LAK on r2SCAN geometries run on amorphous InGaZnO4 of low density (5.53 g/cm³), O atom (bonded to 2 Ga and 1 Zn; 1.85 Å from the defect) at interstitial H (charge +1; as a hydroxyl; nearest metals In at 2.5 Å, Zn at 2.6 Å, In at 2.6 Å, Zn at 2.7 Å and Ga at 2.9 Å) (remark: such values missed their lab check; a learned potential made the glass; includes a lasting rearrangement of the glass) finished: nuclear quadrupole coupling constant C_Q of ¹⁷O = 4.52 MHz